Calculated properties

Calculations on the Sn–N complex (Sn_{Si}–N_{i}) in Si (elemental silicon) (in its lowest form at each charge) with HSE06 (remark: a charge isn't stable at this strain) yield a formation energy relative to the unstrained crystal at +2% biaxial strain in the (001) plane, most stable orientation, defect charge -1, Fermi energy at the valence band edge of -572 meV.